Within ωB97M-V//ωB97X-D3(BJ), the gas-phase ion-pair formation e⁻ + Co(CO)2(NO)(NCMe) → Co(CO)(NO)(NCMe)⁻ + CO⁺ + e⁻ (NCMe: acetonitrile) (remark: not checked against measurements; spin-contaminated) is found to have a thermochemical threshold E_th(0 K) of 14.99 eV.